When a Si atom (bonded to 4 O at 1.61 to 1.68 Å; 4.5 Å into the amorphous SiO2 from the electrode's outer plane) in a stack of a-SiO$_{2}$ between two Mo(110) contacts (1.8 extra O/nm²) is calculated with r2SCAN ΔSCF (remark: atoms' shifts narrowly missed their lab check; one small model of the interface; the stack has a lower, rebuilt form; the oxide's binding energies are probably too high), the core-level Si 2p binding energy (from the Fermi level, calibrated to one measured line) is 103.75 eV.
We ran r2SCAN ΔSCF on HSE06 geometries on the mean line of the regular Si atoms inside the Si in a stack of SiO2 on Si(001) (model 4) (remark: one small model of the interface) and found that its core-level Si 2p binding energy (from the valence band maximum of Si, calibrated to one measured line) is 99.32 eV.
When the mean line of the regular Si atoms inside the amorphous SiO2 in a stack of amorphous SiO2 on amorphous InGaZnO4 (model 2) is calculated with r2SCAN ΔSCF on HSE06 geometries (remark: one small model of the interface), the core-level Si 2p binding energy (from the valence band maximum of amorphous InGaZnO4, calibrated to one measured line) is 101.47 eV.
When a Si atom (bonded to 3 O at 1.60 to 1.62 Å and 1 F at 1.61 Å; bonded to the added F; 2.9 Å into the amorphous SiO2 from the electrode's outer plane) at F on O's site (2.4 Å into the amorphous SiO2 from the electrode's outer plane) in a stack of a-SiO$_{2}$ between two Ru(0001) contacts (1.1 extra O/nm²) is calculated with LAK ΔSCF on r2SCAN geometries (remark: atoms' shifts narrowly missed their lab check; one small model of the interface; the oxide's binding energies are probably too high), the core-level Si 2p binding energy (from the Fermi level, calibrated to one measured line) is 103.52 eV.
We ran HSE06 ΔSCF on the mean line of the regular Si atoms inside the Si in a stack of Si(001)/SiO$_{2}$/ZrO$_{2}$ stack (remark: one small model of the interface) and found that its core-level Si 2p binding energy (from the valence band maximum of Si, calibrated to one measured line) is 99.13 eV.
When the mean line of the regular Si atoms inside the amorphous SiO2 on the channel's upper face in a stack of Si(001)/SiO$_{2}$/Hf$_{0.5}$Zr$_{0.5}$O$_{2}$ stack is calculated with r2SCAN ΔSCF on HSE06 geometries (remark: one small model of the interface; includes this model's interface dipole), the core-level Si 2p binding energy (from the valence band maximum of Si, calibrated to one measured line) is 103.09 eV.
We ran LAK ΔSCF on r2SCAN geometries on a Si atom (bonded to 4 O at 1.59 to 1.65 Å; 4.1 Å into the amorphous SiO2 from the electrode's outer plane) in a stack of junction of amorphous HfO$_{2}$ and amorphous SiO$_{2}$ between TiN(001) slabs with its oxygen content raised by 1.7 atoms per square nanometer (remark: atoms' shifts narrowly missed their lab check; one small model of the interface; the oxide's binding energies are probably too high) and found that its core-level Si 2p binding energy (from the Fermi level, calibrated to one measured line) is 104.23 eV.
We ran PBEsol ΔSCF on HSE06 geometries on the mean line of the regular Si atoms inside the amorphous SiO2 on the channel's lower face in a stack of Si(001)-supported HfO$_{2}$/SiO$_{2}$ containing Al dopants (remark: one small model of the interface; includes this model's interface dipole) and found that its core-level Si 2p binding energy (from the valence band maximum of Si, calibrated to one measured line) is 103.29 eV.